Simulation summary

According to r2SCAN, a Ga atom (bonded to 4 O; 2.70 Å from the defect) at an O vacancy holding one H (charge +1; as H on metal; the missing O was bonded to 2 Ga and 1 Zn; nearest metals Ga at 1.8 Å, Zn at 2.0 Å, Ga at 2.7 Å, Zn at 3.1 Å and Zn at 3.6 Å) in InGaZnO₄ (amorphous, low density, 5.24 g/cm³) (remark: not checked against measurements; a learned potential made the glass; without the cell's charged background, about 0.2 eV higher per unit of positive charge; with the core hole its sign may differ) has an initial-state Ga 1s binding-energy shift (relative to its element's mean in the defect-free film) of 0.53 eV and an initial-state Ga 1s binding-energy shift (relative to the same atom without the defect) of 0.51 eV.

At the r2SCAN level, a Ga atom (neighbours O at 1.85, 1.91, 1.94 and 1.96 Å; H at 1.69 Å; nearest metal Ga at 2.85 Å; 1.69 Å from the defect) at interstitial H (charge -1; as H on metal; nearest metals Ga at 1.7 Å, In at 1.9 Å, In at 3.0 Å, Ga at 3.0 Å and In at 3.2 Å) in amorphous phase of In-Ga-Zn-O with 2:1:2 cation stoichiometry (remark: not checked against measurements; a learned potential made the glass; usually not the lowest form at this charge; without the cell's charged background, about 0.2 eV higher per unit of positive charge; with the core hole its sign may differ) shows an initial-state Ga 1s binding-energy shift (relative to its element's mean in the defect-free film) of -0.13 eV and an initial-state Ga 1s binding-energy shift (relative to the same atom without the defect) of 0.12 eV.

At the r2SCAN level, a Ga atom (bonded to 4 O; to 5 O without the defect; 3.81 Å from the defect) at an O vacancy (charge 0; the missing O was bonded to 3 Ga; nearest metals Ga at 1.6 Å, Ga at 1.6 Å, Ga at 3.0 Å, Ga at 3.1 Å and Ga at 3.8 Å) in amorphous Ga2O3 (remark: not checked against measurements; a learned potential made the glass; with the core hole its sign may differ) shows an initial-state Ga 1s binding-energy shift (relative to its element's mean in the defect-free film) of -0.07 eV and an initial-state Ga 1s binding-energy shift (relative to the same atom without the defect) of 0.04 eV.

At the r2SCAN level, a Ga atom (bonded to 4 O; to 5 O without the defect; 2.24 Å from the defect) at an O vacancy holding one H (charge +1; as H on metal; the missing O was bonded to 3 Ga and 1 Zn; nearest metals Ga at 1.8 Å, Ga at 2.2 Å, Ga at 2.3 Å, Zn at 2.3 Å and Ga at 2.9 Å) in amorphous phase of In-Ga-Zn-O with 1:3:2 cation stoichiometry (remark: not checked against measurements; a learned potential made the glass; without the cell's charged background, about 0.2 eV higher per unit of positive charge; with the core hole its sign may differ) shows an initial-state Ga 1s binding-energy shift (relative to its element's mean in the defect-free film) of 0.44 eV and an initial-state Ga 1s binding-energy shift (relative to the same atom without the defect) of 0.43 eV.